First-principles data

crystal, system, theory, remark, isotropic ¹³⁹La hyperfine coupling a [MHz], axial ¹³⁹La hyperfine coupling b (A∥ = a + 2b) [MHz]
A-type lanthanum oxide, "V_{O}-F_{O}, charge -1, spin 1, on the O site with 6 La at a mean 2.73 Å and the O site with 4 La at a mean 2.39 Å, about Cs symmetry, nucleus: La with 7 O at 2.32 to 2.75 Å, 6.62 Å from the atom with the most spin, mean of 2 alike", HSE06, "hardly checked against measurements for such a metal; the orbital term is left out, and may be large; the isotropic part lacks core polarization", 8.21, -0.15